Simulation summary

SiO2 in P21, no. 4 by r2SCAN meta-GGA -> cell parameter a 4.944 Å, cell length b 8.212 Å, lattice parameter c 5.061 Å, density 2.224 g/cm3, mean distance to the closest neighbouring atom 1.608 Å, conventional unit cell angle β 119.2 °; vs lab value: SiO2 (hexagonal): density 2650 kg/m³ (298 K)
WMoSSe3 in P21/m by r2SCAN+D3(BJ) -> cell parameter a 5.657 Å, cell length b 3.269 Å, lattice parameter c 12.92 Å, density 7.627 g/cm3, mean distance to the closest neighbouring atom 2.463 Å, conventional unit cell angle β 90.45 °